Crystal  Case  Theory  Remark  Result
the reaction SiH2Cl2* → SiH2Cl* + Cl* on Si-terminated tetragonal WSi2(112) precovered with 4.8 CH3 per nm²  1.24 nm² cell  harmonic transition-state theory on RPBE//rev-vdW-DF2  the surface itself rearranges; the layer rearranges into a higher form than its reference, and a lower one may exist; the barrier may be too high, as the path starts above the reactants' lowest state  300 °C reverse rate constant per site at unit coverages, log10(k/s⁻¹) 5.6
Si<sub>2</sub>H<sub>6</sub>* dissociating to SiH<sub>3</sub>SiH<sub>2</sub>* + H* on Ni/Si-terminated NiSi(111) at 1.9 Me-amd/nm²  1.54 nm² cell, Me-amd: N,N'-dimethylacetamidinate  harmonic transition-state theory on rev-vdW-DF2  this method missed its lab check on clean surfaces' barriers; the layer rearranges into a higher form than its reference, and a lower one may exist; the search may have missed a lower arrangement of the layer; getting through the layer probably has a higher barrier  300 °C reverse rate constant per site at unit coverages, log10(k/s⁻¹) 1.3; decadic logarithm of the reactive sticking coefficient at 300 °C in the absence of blocking by the layer -1.4
reaction Si<sub>2</sub>H<sub>6</sub>* + I* -> SiH<sub>3</sub>SiH<sub>2</sub>* + HI* on silicon-terminated Mo<sub>3</sub>Si(110) precovered with 5.9 I/nm²  in-plane cell area 1.35 nm²  harmonic transition-state theory on optB88-vdW//rev-vdW-DF2  the same calculation in rev-vdW-DF2 missed its lab check on clean surfaces' barriers; the barrier may be too high, as the path starts above the reactants' lowest state; the layer rearranges into a higher form than its reference, and a lower one may exist  300 °C reverse rate constant per site at unit coverages, log10(k/s⁻¹) 1.5
Ru(CH<sub>3</sub>C(CH)C(CH<sub>2</sub>)CH<sub>3</sub>)(CO)<sub>3</sub>(a) → Ru(CO)<sub>3</sub>(a) + CH<sub>3</sub>C(CH)C(CH<sub>2</sub>)CH<sub>3</sub>(a) on ruthenium (0001)  -  harmonic transition-state theory on r²SCAN+rVV10//rev-vdW-DF2  the same calculation in rev-vdW-DF2 missed its lab check on barriers; a ligand is bound by another atom than usual  300 °C reverse rate constant per site at unit coverages, log10(k/s⁻¹) 6.3
reaction Si3H8* → SiH3SiH2* + SiH3* on Si-terminated PtSi(011) (axes b < a < c) precovered with 6.3 Cl per nm²  in-plane cell area 1.58 nm²  harmonic transition-state theory on rev-vdW-DF2  this method missed its lab check on clean surfaces' barriers; the surface itself rearranges  300 °C reverse rate constant per site at unit coverages, log10(k/s⁻¹) -2.2
reaction Ni(CH2CHCH)* → Ni* + CH2CHCH* on Ni-terminated δ-Ni2Si(100) (axes b < a < c) precovered with 8.6 SiCl per nm²  in-plane cell area 1.05 nm²  harmonic transition-state theory on r²SCAN+rVV10//rev-vdW-DF2  the same calculation in rev-vdW-DF2 missed its lab check on clean surfaces' barriers; the layer rearranges into a lower form than its reference; the surface itself rearranges; the layer rearranges into a higher form than its reference, and a lower one may exist; the layer has a lower arrangement that the search missed; the barrier may be far too high, as the path may not begin at the reactant's lowest pose; the saddle has no imaginary mode on a rigid slab  300 °C reverse rate constant per site at unit coverages, log10(k/s⁻¹) 6.5
reaction acac* → CH3CCHC(CH3)O* + O* on Al/Cu-terminated θ-CuAl2(101)  acac: acetylacetonate  harmonic transition-state theory on r²SCAN+rVV10//rev-vdW-DF2  the same calculation in rev-vdW-DF2 missed its lab check on barriers; the surface itself rearranges  300 °C reverse rate constant per site at unit coverages, log10(k/s⁻¹) 0.7
the reaction Al(CH3)3* → Al(CH3)2* + CH3* on Al/Rh-terminated RhAl(110) precovered with 15.8 Rh per nm²  1.01 nm² cell  harmonic transition-state theory on optB88-vdW//rev-vdW-DF2  the same calculation in rev-vdW-DF2 missed its lab check on clean surfaces' barriers; an adsorbed state may be short-lived; only an estimate, as no saddle converged; further bonds break past the saddle  300 °C reverse rate constant per site at unit coverages, log10(k/s⁻¹) 12.1
TaCl(ads) → Ta(ads) + Cl(ads) on TaSi<sub>2</sub>(10-12) (Si termination) with 5.2 Cl nm⁻² preadsorbed  in-plane cell area 1.53 nm²  harmonic transition-state theory on rev-vdW-DF2  this method missed its lab check on clean surfaces' barriers; the surface itself rearranges; the barrier may be too high, as the path starts above the reactants' lowest state; the saddle has no imaginary mode on a rigid slab; the layer rearranges into a higher form than its reference, and a lower one may exist; the barrier may be too low, as DFT didn't follow the whole path  300 °C reverse rate constant per site at unit coverages, log10(k/s⁻¹) -4.5
surface reaction SiH<sub>2</sub>I<sub>2</sub>* → SiH<sub>2</sub>I* + I* on CoSi (100), Co/Si-terminated, carrying 1.9 Cp per nm² beforehand  in-plane cell area 1.56 nm²  harmonic transition-state theory on RPBE//rev-vdW-DF2  the barrier may be too high, as the path starts above the reactants' lowest state  300 °C reverse rate constant per site at unit coverages, log10(k/s⁻¹) 3.3; decadic logarithm of the reactive sticking coefficient at 300 °C in the absence of blocking by the layer -1.1
N<sub>2</sub>H<sub>4</sub>(ad) → 2 NH<sub>2</sub>(ad) on Mo(321) (CH<sub>2</sub>CHCH<sub>2</sub> precoverage: 2.7 nm⁻²)  in-plane cell area 1.11 nm²  harmonic transition-state theory on RPBE//rev-vdW-DF2  -  300 °C reverse rate constant per site at unit coverages, log10(k/s⁻¹) -13.7
surface reaction CF<sub>3</sub>CHO_ads → CF<sub>3</sub>CO_ads + H_ads on single-crystal Ir(100)  -  harmonic transition-state theory on RPBE//rev-vdW-DF2  no saddle was found on the path  300 °C reverse rate constant per site at unit coverages, log10(k/s⁻¹) 5.1; log10 of the reactive sticking coefficient at 300 °C -2.7
surface reaction CH<sub>3</sub>CH<sub>2</sub>I_ads → CH<sub>2</sub>CH<sub>2</sub>I_ads + H_ads on Rh(111) with 3.0 × 10¹⁴ cm⁻² of preadsorbed CH<sub>2</sub>CHCH<sub>2</sub>  in-plane cell area 1.01 nm²  harmonic transition-state theory on RPBE//rev-vdW-DF2  the layer rearranges into a higher form than its reference, and a lower one may exist; an adsorbed state may be short-lived  300 °C reverse rate constant per site at unit coverages, log10(k/s⁻¹) 8.0
reaction Pt(MeCp)* + O* → Pt(cyclo[C(CH2)CHCHCHCH])* + OH* on Pt(111)  -  harmonic transition-state theory on RPBE//rev-vdW-DF2  an adsorbate's ring lies on the surface, and has nearly left its metal; the barrier may be too low, as DFT didn't follow the whole path  300 °C reverse rate constant per site at unit coverages, log10(k/s⁻¹) 10.4
reaction Mo(C6H6)2* → Mo(cyclo[CCHCHCHCHCH])(C6H6)* + H* on Mo/N-terminated β-Mo2N(001)  -  harmonic transition-state theory on RPBE//rev-vdW-DF2  an adsorbate's ring lies on the surface, and has nearly left its metal  300 °C reverse rate constant per site at unit coverages, log10(k/s⁻¹) -6.0
reaction AlCpCl* → AlCl* + (Cp)* on Al-terminated NiAl(100)  -  harmonic transition-state theory on rev-vdW-DF2  this method missed its lab check on barriers  300 °C reverse rate constant per site at unit coverages, log10(k/s⁻¹) -2.8
the reaction RuCl4* → RuCl3* + Cl* on Ru/Si-terminated CsCl-type RuSi(110) precovered with 14.4 Si per nm²  0.97 nm² cell  harmonic transition-state theory on RPBE//rev-vdW-DF2  the surface itself rearranges; the layer rearranges into a higher form than its reference, and a lower one may exist; an adsorbed state may be short-lived; no saddle was found on the path; further bonds break past the saddle  300 °C reverse rate constant per site at unit coverages, log10(k/s⁻¹) -26.2
surface reaction SiH<sub>3</sub>Cl* → SiH<sub>2</sub>Cl* + H* on silicon-terminated NbSi<sub>2</sub>(10-12) precovered with 7.8 CH<sub>3</sub>O/nm²  in-plane cell area 1.53 nm²  harmonic transition-state theory on optB88-vdW//rev-vdW-DF2  the same calculation in rev-vdW-DF2 missed its lab check on clean surfaces' barriers; the surface itself rearranges; the layer rearranges into a higher form than its reference, and a lower one may exist; the barrier may be far too high, as the top wasn't joined to the reactant; no saddle, as the path falls straight to the products  300 °C reverse rate constant per site at unit coverages, log10(k/s⁻¹) 6.7; decadic logarithm of the reactive sticking coefficient at 300 °C in the absence of blocking by the layer -10.0
reaction Ni(dmap)2* + O* → Ni(CH3N(CH3)CH2C(CH3)O)(dmap)* + OH* on Ni(111)  dmap: 1-dimethylamino-2-propoxide  harmonic transition-state theory on RPBE//rev-vdW-DF2  -  300 °C reverse rate constant per site at unit coverages, log10(k/s⁻¹) 5.5
surface reaction Ru(CH<sub>3</sub>CH(CH<sub>2</sub>)CH<sub>3</sub>)Cl(CO)<sub>3</sub>(ads) + H(ads) → RuCl(CO)<sub>3</sub>(ads) + CH<sub>3</sub>CH(CH<sub>3</sub>)CH<sub>3</sub>(ads) on Al/Ru-terminated RuAl(110)  -  harmonic transition-state theory on optB88-vdW//rev-vdW-DF2  the same calculation in rev-vdW-DF2 missed its lab check on barriers; a much lower path may exist  300 °C reverse rate constant per site at unit coverages, log10(k/s⁻¹) -2.2
CH<sub>3</sub>CH<sub>2</sub>CH<sub>2</sub>CH<sub>3</sub>* → CH<sub>3</sub>CH<sub>2</sub>CH<sub>2</sub>CH<sub>2</sub>* + H* step on the (001) face of Al/Cu-terminated η2-CuAl, indexed with b < c < a  -  harmonic transition-state theory on RPBE//rev-vdW-DF2  -  300 °C reverse rate constant per site at unit coverages, log10(k/s⁻¹) -0.3; log10 of the reactive sticking coefficient at 300 °C -18.2